HSE06@PBE gives a nanosheet of ordered HfTe0.5Se0.5S (in-plane strain: +0.5%, biaxial) a VBM depth below vacuum of 6.01 eV. r2SCAN predicts that a nanosheet of ordered MoS0.5Se1.5 (remark: doubtful) has a VBM depth below vacuum of 5.47 eV. r2SCAN predicts that a nanosheet of In1 Se1 (uniaxial strain ε_yy = +2.4%, y in-plane and ⊥ shortest lattice vector) has a VBM depth below vacuum of 6.19 eV. MS2 gives a nanosheet of S4 Se2 W3 (remark: doubtful) a VBM depth below vacuum of 5.36 eV. PBEsol gives a sheet of GeBiSbSe4 a VBM depth below vacuum of 5.42 eV. LAK gives a sheet of Bi2S3 a VBM depth below vacuum of 6.83 eV. HSE06 gives a nanosheet of Cl1 Sc1 Te1 (uniaxial strain ε_yy = +3.6%, y in-plane and ⊥ shortest lattice vector) a VBM depth below vacuum of 7.51 eV. HSE06 gives a nanosheet of Pt1 Se2 (uniaxial strain ε_yy = -1.2%, y in-plane and ⊥ shortest lattice vector) a VBM depth below vacuum of 6.08 eV. PBE predicts that a sheet of SnSSe (remark: doubtful) has a VBM depth below vacuum of 6.00 eV. LAK gives a nanosheet of S1 Se1 W1 (in-plane strain: +3.2%, biaxial) (remark: doubtful) a VBM depth below vacuum of 5.05 eV. revPBE gives a nanosheet of Mg2 S1 Se6 Si1 (remark: doubtful) a VBM depth below vacuum of 5.94 eV. LAK predicts that a nanosheet of ordered Sb2Se1.5Te1.5 (remark: doubtful) has a VBM depth below vacuum of 4.90 eV.